Calculated properties

Calculations on Ti2Fe4SnC [P4/mmm] (at 12 GPa) with PBEsol yield a relative volume change of -4.576 %.